{"compound": "clean Cu(100) single-crystal surface", "system": "ordered monolayer of the alkyne C14H26 (R-C≡CH → RCC* + ½ H2, R = dodecyl), molecules packed at 4.51 per nm², 2 to a cell", "method": "BEEF-vdW on rev-vdW-DF2 geometries", "remark": "not checked against measurements", "energy of reaction per attached molecule starting from the unfunctionalised substrate and the gas (negative if downhill) [eV]": -1.25, "work function Φ of the uncoated substrate [eV]": 4.73}
{"compound": "H/Si(100)-(2×1) at one H per dimer atom", "system": "reaction SiCl4 → SiCl3* + Cl* (opening one of the surface's Si-Si bonds), surface cell area 1.18 nm², p = 10 Pa", "method": "transition-state theory on rev-vdW-DF2//r2SCAN+rVV10", "remark": "this method missed its lab check on sticking probabilities; other bonds change too; with estimated vibrations", "log10 of the forward rate constant from the adsorbed state (s⁻¹) at 250 °C": -6.5}
{"compound": "dissociation of adsorbed SiH3OCH(CH3)2 into SiH2OCH(CH3)2* and H* on Si-terminated C54 TiSi2(111)", "method": "optB88-vdW//rev-vdW-DF2", "remark": "the same calculation in rev-vdW-DF2 missed its lab check", "E_TS − E_IS, with the adsorbed reactant as initial state [eV]": 0.13, "transition-state energy relative to the gas-phase reactant [eV]": -0.59}
{"compound": "gas-phase dissociative ionization e⁻ + Ta(OEt)4 → Ta(OEt)3⁺ + OEt + 2 e⁻", "method": "PBE0-D3(BJ)//ωB97X-D3(BJ)", "remark": "not checked against measurements; a structure keeps a stray imaginary mode", "0 K thermochemical limit for the reaction [eV]": 9.18}
{"compound": "amorphous indium-gallium oxide (1:5 In:Ga)", "system": "Ga atom (neighbours O at 1.84, 1.85, 1.86 and 1.89 Å; nearest metal Ga at 3.28 Å; 3.02 Å from the defect) at interstitial H (charge 0; as unbonded H; nearest metals Ga at 2.2 Å, Ga at 2.9 Å, Ga at 3.0 Å, Ga at 3.1 Å and Ga at 3.1 Å)", "method": "DFT (r2SCAN)", "remark": "a learned potential made the glass; this form is never the stable one in HSE06", "s contribution to the local spin moment in the PAW sphere [electrons]": -0.001, "p-orbital spin population in the atom's PAW sphere [electrons]": -0.001, "spin-up minus spin-down d occupation in the atom's PAW sphere [electrons]": 0.000}
{"compound": "the gas-phase dissociative electron attachment e⁻ + Hf(EtCp)(NMe2)2 → Hf(NMe2)2⁻ + EtCp", "method": "PBE0-D3(BJ)//ωB97X-D3(BJ)", "remark": "not checked against measurements", "0 K thermochemical limit for the reaction [eV]": 4.14}
{"compound": "cleavage by aqueous HF of the Si-O bond of the SiF2-O unit in cyclic SiF2O(SiH2O) (a model cluster for strained SiO2)", "system": "3 additional explicit water molecules, 1 M etchant, associative mechanism", "method": "LC-ωPBE-D3(BJ)/SMD//B3LYP-D4", "remark": "this method missed its lab check", "relative free energy of the product complex (PC) at 25 °C, with the sum of the isolated reactants set to zero [kJ/mol]": -103.8}
{"compound": "an isolated pair of neutral Kr and Rb atoms", "system": "lowest electronic state found, head-on collision, by centre-of-mass energy", "method": "scalar-relativistic MP2", "remark": "not checked against measurements", "r_min(E = 1000 eV) [Å]": 0.627, "r_min(E = 3000 eV) [Å]": 0.443}
{"compound": "uncovered (110) face of molybdenum", "system": "Cl atom (in Cl2Ti; bonded to Ti, and to Mo of the surface; one of 2 alike) of reacted TiCl4 (split into Cl2Ti (on Mo) and 2 × Cl (on Mo)), 0.89 nm⁻² coverage", "method": "r2SCAN on r2SCAN+rVV10 geometries", "remark": "other products may be lower", "ground-state partial charge on Cl from Bader analysis [e]": -0.68, "q_Bader(Cl) with the core hole (hole charge included) [e]": -0.09, "core-hole-induced increase in the adsorbate's Bader electron count (overestimates CT)": 0.62}
{"compound": "one W atom on free-standing pristine graphene, at 2% biaxial tension", "system": "at the transition state for passing through", "method": "r2SCAN+rVV10", "out-of-plane distance from the centre plane of the sheet [Å]": 0.36, "Bader effective charge of W, positive for electron loss [e]": 1.69, "site-projected moment of W (Hirshfeld scheme) [μB]": 0.69, "N↑ − N↓ [μB]": 0, "shortest tungsten–carbon distance [Å]": 1.94, "E_def of the sheet [eV]": 13.06}
{"compound": "am-InGaZnO4", "system": "O atom (bonded to 1 Ga and 3 Zn; 3.65 Å from the defect) at interstitial H (charge +1; as a hydroxyl; nearest metals In at 2.5 Å, In at 2.7 Å, In at 2.7 Å, Ga at 2.7 Å and Ga at 2.8 Å)", "method": "HSE06 on r2SCAN geometries", "remark": "such values missed their lab check; a learned potential made the glass; the sign means little, as η is near 1", "C_Q(¹⁷O) [MHz]": -3.75}
{"compound": "gas-phase dissociation PH(iPr) → P(iPr) + H", "method": "B2GP-PLYP-D3(BJ)//ωB97X-D3(BJ)", "remark": "not checked against measurements", "bond dissociation energy (BDE) at 0 K [eV]": 3.15}
{"compound": "gaseous Ru(allyl)Br(CO)3", "system": "name: (allyl)bromotricarbonylruthenium", "method": "binary-encounter-Bethe (BEB) theory on Hartree-Fock orbitals with an ωB97M-V threshold", "remark": "not checked against measurements; Hartree-Fock's electronic state may differ from DFT's", "total electron impact ionisation cross-section at 70 eV [Å²]": 22.8, "total electron impact ionisation cross-section at 100 eV [Å²]": 22.6, "total electron impact ionisation cross-section at 200 eV [Å²]": 18.5, "total electron impact ionisation cross-section at 500 eV [Å²]": 11.2, "total electron impact ionisation cross-section at 1000 eV [Å²]": 6.86}
{"compound": "gas-phase dissociative electron attachment e⁻ + WO2(OEt)2 → WO(OEt)2 + O⁻", "method": "B2GP-PLYP-D3(BJ)//ωB97X-D3(BJ)", "remark": "not checked against measurements", "0 K thermochemical limit for the reaction [eV]": 5.70}
{"compound": "ferroelectric orthorhombic HfO2", "system": "point defect P(O), site 4a, local environment Hf: 3, O: 1, mean bond length at the site 2.21 Å", "method": "G0W0 from r2SCAN + r2SCAN relaxation energies", "remark": "a charge may not be stable; the host's gap may be too narrow; not converged with the cell's size; not checked against measurements", "ε(+1/0) − E_v [eV]": 3.48, "ε(0/-1) − E_v [eV]": 3.38}
{"compound": "Ca/Zr co-substituted AlN in the layered hexagonal phase, kept flat, with cation-site fractions of 4.17% and 4.17%, respectively", "system": "zero stress, one Al44Ca2Zr2N48 special quasirandom structure (SQS)", "method": "DFT (r2SCAN)", "remark": "not checked against measurements", "relative energy with respect to the wurtzite phase [meV per formula unit]": 208.7}
{"compound": "amorphous TiO2 with 4.1×10¹⁴ OH/cm²", "system": "reaction SiMe2(NMe2)2 → SiMe2(NMe2)* + NMe2* (SiMe2(NMe2)2 = bis(dimethylamino)dimethylsilane), 1.46 nm² supercell", "method": "ωB97M-V//r2SCAN+rVV10", "remark": "r2SCAN+rVV10 missed its lab check on barriers; a lower path may exist; one patch of a glass that a learned potential made", "E_a from the adsorbed state [eV]": 1.00, "transition-state energy relative to the separated reactants [eV]": -0.38}
{"compound": "fluorinated ZrO2(001) (monoclinic), 7.5 bridging F nm⁻², after adsorption of 7.5 HF nm⁻²", "system": "1.07 nm² surface cell", "method": "r2SCAN+rVV10", "remark": "a rebuilt layer, which a real surface needn't reach", "valence band maximum of the slab's upper half relative to vacuum [eV]": -8.04, "E_LUMO − E_vac for the upper half of the slab [eV]": -3.64}
{"compound": "Al2Y", "space_group": "Fd-3m, no. 227", "system": "migration of a lattice Al atom into a neighboring V_Al site, hop length 2.78 Å, hop vector (0, -0.25, 0.25) in units of the lattice vectors a, b, c", "method": "DFT (PBEsol)", "remark": "not checked against measurements", "saddle-point energy relative to the initial state [eV]": 0.81}
{"compound": "two-atom system of uncharged As and Xe in free space", "system": "zero of energy at infinitely separated atoms, lowest electronic state obtained", "method": "scalar-relativistic r2SCAN", "remark": "not checked against measurements", "V(r = 3.5 Å) [eV]": 0.079, "V(r = 3.75 Å) [eV]": 0.025}
{"compound": "2H-MoS2", "system": "point defect Mn(i), dopant-favourable growth limit, μ_Mn − μ_Mn(elemental) = -0.84 eV", "method": "r2SCAN+rVV10 with HSE06 band edges", "remark": "a lower state may be missing; the defect may not keep this charge in a larger cell; not checked against measurements", "formation energy in the -3 charge state with the Fermi level at the valence band maximum [eV]": 7.08}
{"compound": "gas-phase reaction P(SiMe3)Cl2 → PCl2 + SiMe3", "method": "ωB97M(2)//PBE0-D3(BJ)", "bond dissociation enthalpy (BDE) at 298 K [kJ/mol]": 287.3}
{"compound": "gas-phase dissociative ionization e⁻ + GaMeI → GaI + CH3⁺ + 2 e⁻", "method": "r2SCAN-D4//ωB97X-D3(BJ)", "remark": "not checked against measurements", "0 K thermochemical limit for the reaction [eV]": 11.11}
{"compound": "Sb-for-Si substitution at the Σ5 (210)[001] STGB of fluorite NiSi2", "system": "replacing Si at the most compressed boundary site, coverage of one solute atom per 1.30 nm²", "method": "DFT (r2SCAN)", "remark": "not checked against measurements", "segregation energy relative to a substitutional site in bulk NiSi2 (negative = favorable segregation) [eV]": -0.02}
{"compound": "the reaction P2* → 2 P* on Al/Co-terminated CoAl(110)", "method": "rev-vdW-DF2", "remark": "not checked against measurements", "energy change of the surface reaction, each species adsorbed on its own [eV]": -0.78}
{"compound": "Al(CH3)3 adsorbed on Rh(111) precovered with 6.0 Cl per nm²", "system": "1.01 nm² cell", "method": "r2SCAN+rVV10//rev-vdW-DF2", "remark": "the same calculation in rev-vdW-DF2 missed its lab check on clean surfaces; the layer rearranges into a higher form than its reference, and a lower one may exist; the slab's lower magnetic state isn't used", "E_ads (negative if bound) [eV]": -1.85, "ΔE_ads relative to the clean surface (positive = weaker adsorption) [eV]": 0.79}
{"compound": "aqueous cleavage of the Zn-O bond of Zn(OH)(H2O)2-OGa(OH)2(H2O) (a cluster model of an oxide of In, Ga, Zn or Sn, such as IGZO or ITO) by acid hydrolysis with H3O⁺", "system": "hydrolysis reaction, 3 additional explicit waters, etchant concentration 1 mol/L", "method": "ωB97M-V/C-PCM//B3LYP-D4", "remark": "this method missed its lab check; the metal has fewer neighbors than in many solids, so may react far more easily than its film; the metal may hold too few waters; ωB97M-V's barriers on metals are below measured ones; forms with a further bridge, which can be much lower, were left out", "ΔG‡(25 °C, largest rise from reactants or any earlier minimum) [kJ/mol]": 23.7, "common logarithm of the transition-state theory (TST) rate per bond per second in 1 molar etchant at 25 °C": 8.6}
{"compound": "amorphous In-Ga-Zn oxide (In:Ga:Zn = 3:1:1)", "system": "Ga atom (bonded to 4 O; 2.57 Å from the defect) at interstitial H (charge +1; as a hydroxyl; nearest metals In at 2.5 Å, Ga at 2.6 Å, In at 2.7 Å, In at 2.7 Å and In at 2.8 Å)", "method": "DFT (r2SCAN)", "remark": "not checked against measurements; a learned potential made the glass; without the cell's charged background, about 0.2 eV higher per unit of positive charge; with the core hole its sign may differ", "ΔE_B(Ga 1s, initial state) with respect to the pristine-film Ga average [eV]": 0.15, "Ga 1s binding energy shift in the initial-state approximation, relative to the same atom without the defect [eV]": 0.09}
{"compound": "rutile SnO2", "system": "point defect Mn(i)", "method": "DFT (r2SCAN)", "Bader charge of the Mn atom in charge state +4 [e]": 1.95, "Bader charge of the Mn atom in charge state +3 [e]": 1.75, "Bader charge of the Mn atom in charge state +2 [e]": 1.47}
{"compound": "amorphous gallium-zinc oxide (1:5 Ga:Zn)", "system": "O atom (neighbours Zn at 1.94 Å (which has 4 O), Zn at 1.97 Å (3 O), Zn at 2.04 Å (4 O), Zn at 2.06 Å (4 O); 3.19 Å from the defect) at an O vacancy holding one H (charge 0; as H on metal; the missing O was bonded to 4 Zn; nearest metals Zn at 1.9 Å, Zn at 1.9 Å, Zn at 1.9 Å, Zn at 2.7 Å and Zn at 2.9 Å)", "method": "LAK on r2SCAN geometries", "remark": "not checked against measurements; a learned potential made the glass; it may ionize in a larger cell; this form is never the stable one in HSE06", "¹⁷O isotropic hfcc [MHz]": -44.9, "smallest-magnitude principal value of the ¹⁷O hyperfine tensor [MHz]": -36.7, "principal ¹⁷O hyperfine coupling constant of intermediate magnitude [MHz]": -37.1, "¹⁷O hyperfine principal value (largest in magnitude) [MHz]": -60.9}
{"compound": "gaseous PEt⁻", "system": "doublet, anion of: ethylphosphorus", "method": "ωB97X-D3(BJ)", "distance from the phosphorus centre to a ligand carbon atom [Å]": 1.879}
{"compound": "antipolar Pbca phase of ZrO2 with 18.8% Sn substitution on the cation sublattice", "system": "zero stress, one Zr26Sn6O64 special quasirandom structure (SQS)", "method": "r2SCAN+rVV10", "remark": "not checked against measurements", "E − E_Pca2_1 [meV per formula unit]": -7.2}